Calculations on the reaction OH(surface) + 1/2 Cl2(g) → Cl(surface) + 1/2 O2(g) + 1/2 H2(g) on OH/H-terminated Ge(100)-(2×1), one OH and one H per dimer with the OH all on one side of the row, with 1.6 OH per nm² replaced by Cl (in-plane supercell area: 1.28 nm2) with rev-vdW-DF2//r²SCAN+rVV10 (remark: r2SCAN+rVV10 missed its lab check on metals) yield an average reaction energy from zero to this coverage of 0.94 eV. Calculations on the reaction Br(g) → Br(surface) on clean (2×2) adatom-reconstructed Si(111) surface, with rest atoms, after uptake of 2.6 Br atoms/nm² (in-plane supercell area: 1.53 nm2) with r²SCAN+rVV10 (remark: this method missed its lab check on metals) yield an average reaction energy from zero to this coverage of -3.62 eV. With RPBE//r²SCAN+rVV10, we obtain for the reaction 1/2 F2(g) → F(surface) on F-covered Au(100) at a coverage of 8.9 F atoms/nm², starting from the clean surface (in-plane supercell area: 1.34 nm2) (remark: r2SCAN+rVV10 missed its lab check; a rebuilt layer, which a real surface needn't reach) an average reaction energy from zero to this coverage of -1.50 eV and a mean reaction energy between 5.9 nm⁻² and this coverage of -1.42 eV. With RPBE//r²SCAN+rVV10, we obtain for the reaction Br(g) → Br(surface) on hexagonal 4H-SiC(11$\bar{2}$0), initially bare, with Br adsorbed at 7.5 per nm² (in-plane supercell area: 1.07 nm2) (remark: r2SCAN+rVV10 missed its lab check on metals) an average reaction energy from zero to this coverage of -2.24 eV. With r²SCAN+rVV10, we obtain for the reaction NH2(surface) + HBr(g) → Br(surface) + NH3(g) on GaN (10$\bar{1}$0) slab with every top Ga bonded to one NH$_2$ and every top N to one H, after swapping 4.1 NH$_2$/nm² for Br (in-plane supercell area: 0.99 nm2) (remark: not checked against measurements) an average reaction energy from zero to this coverage of -1.08 eV and a mean reaction energy between 2.0 nm⁻² and this coverage of -0.96 eV. Calculations on the reaction F(g) → F(surface) on restructured form of adsorbate-free C54-TiSi$_2$(001) after adsorbing 3.8 F per nm² (in-plane supercell area: 1.57 nm2) with r²SCAN+rVV10 (remark: not checked against measurements; a rebuilt layer, which a real surface needn't reach) yield an average reaction energy from zero to this coverage of -5.46 eV.